Simulation summary

Within PBEsol on HSE06 geometries, substitutional Lu on the Hf site next to substitutional C on the O site in monoclinic hafnium(IV) oxide (space group P2$_1$/c, No. 14) (charge +2, spin 1/2, on the O site with 3 Hf at a mean 2.08 Å, about C1 symmetry, nucleus: O with 4 Hf at 2.12 to 2.28 Å, 2.56 Å from the atom with the most spin) is found to have an isotropic ¹⁷O hyperfine coupling a of -7.71 MHz, an axial ¹⁷O hyperfine coupling b (A∥ = a + 2b) of -2.71 MHz, a quadrupole coupling eQVzz/h of ¹⁷O of -1.03 MHz and a net spin on the atom (in its Voronoi cell) of 0.022 electrons.

Within TASK, C on the O site near the a-SiO$_2$/a-InGaZnO$_4$ heterointerface (interface model 2) (3.4 Å into the amorphous InGaZnO4 from interface 2) (remark: one site in one model; a metastable level in HSE06; the glass itself may hold the carrier; the same calculation in HSE06 missed its lab check) is found to have a transition level above valence band of amorphous InGaZnO4 (-1/-2) of 1.72 eV.

Substitutional Te on the As site next to substitutional O on the As site in GaAs (gallium monoarsenide) (charge +1, spin 1/2, about C1 symmetry, nucleus: As with 4 Ga at 2.42 to 2.46 Å, 2.46 Å from the atom with the most spin) was studied in PBEsol on HSE06 geometries (remark: this charge is never the stable one; the isotropic part lacks core polarization; in a test radical the isotropic part was over 25% off the all-electron value), where its isotropic ⁷⁵As hyperfine coupling a equals 40.4 MHz and its axial ⁷⁵As hyperfine coupling b (A∥ = a + 2b) equals 14.0 MHz.

Within r2SCAN, a Ga atom (bonded to 5 O; 3.36 Å from the defect) at an O vacancy (charge 0; the missing O was bonded to 2 In and 2 Ga; nearest metals Ga at 1.6 Å, In at 2.1 Å, Ga at 2.2 Å, In at 2.4 Å and Ga at 3.4 Å) in amorphous In-Ga oxide (In:Ga = 2:1) (remark: not checked against measurements; a learned potential made the glass; the structure isn't a minimum in HSE06; with the core hole its sign may differ) is found to have an initial-state Ga 1s binding-energy shift (relative to its element's mean in the defect-free film) of 0.04 eV and an initial-state Ga 1s binding-energy shift (relative to the same atom without the defect) of -0.01 eV.

Si-Si bond oxidation by H$_2$O$_2$ in water (silicon cluster model Si(SiH$_3$)$_2$(OH)-SiH$_3$) (4 further explicit waters, etchant at 1 mol/L, multistep oxidation) was studied in PBE0-D3(BJ)/SMD//B3LYP-D4 (remark: this method missed its lab check; in ωB97M-V/SMD it lies below a neighboring minimum, so is no barrier from that side), where its Gibbs energy of the first transition state relative to the separated reactants (Si-O forms and H transfer, 25 °C) equals 72.0 kJ/mol.

Pt2Si (space group I4/mmm) (in shear on (011) along [11-1], other stresses relaxed) was studied in RPBE (remark: the same calculation in r2SCAN missed its lab check; the crystal gives way abruptly), where its ideal shear strength (first peak of the true stress) equals 3.08 GPa.

Substitutional Rh on the Ga site in CuAu-I ordered InGaAs$_2$ (net spin 1 μB at charge +1 and 2 μB at charge 0) was studied in HSE06 + one-dimensional multiphonon theory (remark: the spin is unsure; from an extrapolated curve; such values missed their lab check badly, and real capture can be far faster), where its direct multiphonon capture cross-section at 300 K (hole capture at charge 0) equals 3.6e-14 cm², its direct multiphonon capture cross-section at 150 K (hole capture at charge 0) equals 3.3e-14 cm², its direct multiphonon capture cross-section at 450 K (hole capture at charge 0) equals 3.2e-14 cm², its direct multiphonon capture coefficient at 300 K (hole capture at charge 0) equals 6.2e-07 cm³/s and its activation energy of the capture cross-section near 300 K (hole capture at charge 0) equals 0.00 eV.

Substitutional Ge on the Si site next to substitutional Ga on the Si site in α-quartz silicon(IV) oxide (space group P3$_2$21, No. 154) (charge 0, spin 1/2, about C1 symmetry, nucleus: Ga with 4 O at 1.75 to 2.01 Å, part of the defect, 2.01 Å from the atom with the most spin) was studied in HSE06 (remark: HSE06, which gave the structure, may spread the hole too far; the isotropic part lacks core polarization), where its principal ⁶⁹Ga hyperfine value (smallest in size) equals -39.2 MHz, its principal ⁶⁹Ga hyperfine value (middle in size) equals -40.7 MHz and its principal ⁶⁹Ga hyperfine value (largest in size) equals -43.8 MHz.

The etch step (*Ge)SiHF2 → *GeH + SiF2(g) (SiF2 leaving) on Ge(111), with one H on each top Ge atom (1.25 nm² cell) was studied in HSE06-D3(BJ)//r2SCAN+rVV10 with a ωB97M-V cluster correction (remark: r2SCAN+rVV10 missed its lab check on barriers), where its activation barrier equals 2.55 eV.

Substitutional Y on the C site in Si$_2$CN$_4$ (silicon carbodiimide nitride) (space group Aea2, No. 41) was studied in r2SCAN, where its unpaired electrons (charge +3) equals 0.0, its unpaired electrons (charge +2) equals 1, its unpaired electrons (charge +1) equals 0.0, its unpaired electrons (charge 0) equals 1, its unpaired electrons (charge -1) equals 0.0 and its local moment on the Y atom (charge +2, in its PAW sphere) equals -0.01 μB.

Within HSE06 on r2SCAN+rVV10 geometries, substoichiometric polar Pca2_1 HfO$_2$ with uncompensated oxygen vacancies occupying 3.12% of the O sublattice ((111) film at 0% biaxial strain, Hf32O62 cell, uniform polarization reversal with oxygen crossing the cation planes, through Pbcm) is found to have a computed band gap (at the transition state) of 2.60 eV.

Within PBEsol on HSE06 geometries, a C interstitial next to Ge at a substitutional site in diamond (carbon) (charge -1, spin 1/2, about Cs symmetry, nucleus: C with 4 C at 1.38 to 1.55 Å, 1.38 Å from the atom with the most spin) is found to have an isotropic ¹³C hyperfine coupling a of -17.3 MHz, an axial ¹³C hyperfine coupling b (A∥ = a + 2b) of -1.84 MHz and a net spin on the atom (in its Voronoi cell) of 0.011 electrons.

Within PBEsol, the polar Pca2₁ phase of ZrO$_2$ with 6.25 cat.% Sn ((001) film at +2% biaxial strain, one quasi-random Zr30Sn2O64 cell, single domain, axis 1 the long one and 3 along the polarization as counted from fluorite) (remark: not checked against measurements) is found to have an elastic constant C44 of 76 GPa, an elastic constant C55 of 56 GPa and an elastic constant C66 of 91 GPa.

Within r2SCAN ΔSCF on HSE06 geometries, an N atom (bonded to 1 Al at 1.89 Å and 3 Ga at 1.95 to 1.96 Å; 3.3 Å from the defect's centre; 4.1 Å into the Al0.25Ga0.75N from the interface at the N face (000-1) of GaN) at an N vacancy (charge 0; spin moment 1 μB; 4.1 Å into the Al0.25Ga0.75N from the interface at the N face (000-1) of GaN) in a stack of pseudomorphic Al0.25Ga0.75N on GaN(0001) (remark: atoms' shifts narrowly missed their lab check; one small model of the interface; the alloy is an ordered stand-in; the mean of any spin-split line) is found to have a core-level N 1s binding-energy shift (relative to the same atom without the defect) of -0.18 eV.

Within HSE06, C at a substitutional site next to Bi at a substitutional site in Si (elemental silicon) (net spin 1 μB at charge 0 and 0 μB at charge -1) (remark: such values missed their lab check) is found to have a relaxation energy (charge 0, from the geometry of charge -1) of 0.16 eV, a Huang Rhys factor (charge 0, from the geometry of charge -1) of 5.8, an effective phonon energy (charge 0, along the 0/-1 configuration coordinate) of 27 meV, a relaxation energy (charge -1, from the geometry of charge 0) of 0.13 eV, a Huang Rhys factor (charge -1, from the geometry of charge 0) of 5.1 and an effective phonon energy (charge -1, along the 0/-1 configuration coordinate) of 26 meV.

Within r2SCAN-D4//ωB97X-D3(BJ), the gas-phase DI process e⁻ + LaCl$_2$(NiPr$_2$) → 2e⁻ + LaCl$_2$⁺ + NiPr$_2$ (remark: not checked against measurements) is found to have a thermochemical threshold energy at 0 K of 9.46 eV.